{"compound": "non-crystalline SiO2 with 4.1 surface OH groups per square nanometer", "system": "dichlorobis(cyclopentadienyl)hafnium adsorbed on a full inhibitor layer of bis(dimethylamino)dimethylsilane (bound by SiMe2(NMe2)2 + H* → SiC4H12N* + C2H7N; 2.1 per nm²), surface cell area 1.45 nm²", "method": "r2SCAN+rVV10", "remark": "not checked against measurements; one patch of a glass that a learned potential made; the slab has a lower form", "molecular adsorption energy (negative if bound) [eV]": -0.86}